[DFT-r2SCAN] hafnon (hafnium orthosilicate), Pd substitutional on Si: nearest-neighbour distance d_NN of Pd (neighbour: O), charge +2 = 1.83 Å, off-center distance of the Pd dopant, charge state +2 = 0.01 Å, nearest-neighbour distance d_NN of Pd (neighbour: O), charge +1 = 1.84 Å, off-center distance of the Pd dopant, charge state +1 = 0.03 Å, nearest-neighbour distance d_NN of Pd (neighbour: O), charge 0 = 1.86 Å, off-center distance of the Pd dopant, charge state 0 = 0.07 Å
[DD-RSH-CAM] rhombohedral LN [No. 161], Pd substitutional on Nb: nearest-neighbour distance d_NN of Pd (neighbour: O), charge +1 = 1.94 Å, off-center distance of the Pd dopant, charge state +1 = 0.25 Å, nearest-neighbour distance d_NN of Pd (neighbour: O), charge 0 = 1.94 Å, off-center distance of the Pd dopant, charge state 0 = 0.21 Å, nearest-neighbour distance d_NN of Pd (neighbour: O), charge -1 = 1.96 Å, off-center distance of the Pd dopant, charge state -1 = 0.15 Å
[DFT-HSE06] rhombohedral yttrium oxyfluoride, Pd interstitial: nearest-neighbour distance d_NN of Pd (neighbour: O), charge +4 = 2.04 Å, nearest-neighbour distance d_NN of Pd (neighbour: O), charge +3 = 2.06 Å, nearest-neighbour distance d_NN of Pd (neighbour: O), charge +2 = 2.07 Å, nearest-neighbour distance d_NN of Pd (neighbour: O), charge +1 = 2.13 Å, nearest-neighbour distance d_NN of Pd (neighbour: O), charge 0 = 2.18 Å, nearest-neighbour distance d_NN of Pd (neighbour: F), charge -2 = 2.52 Å
[DD-RSH-CAM] rhombohedral LaAlO3 [R-3c], Pd on Al's site: nearest-neighbour distance d_NN of Pd (neighbour: O), charge +1 = 1.95 Å, off-center distance of the Pd dopant, charge state +1 = 0.00 Å, nearest-neighbour distance d_NN of Pd (neighbour: O), charge 0 = 1.98 Å, off-center distance of the Pd dopant, charge state 0 = 0.00 Å, nearest-neighbour distance d_NN of Pd (neighbour: O), charge -1 = 2.10 Å, off-center distance of the Pd dopant, charge state -1 = 0.00 Å
[DFT-HSE06] A-lanthana, Pd interstitial: nearest-neighbour distance d_NN of Pd (neighbour: O), charge -2 = 2.63 Å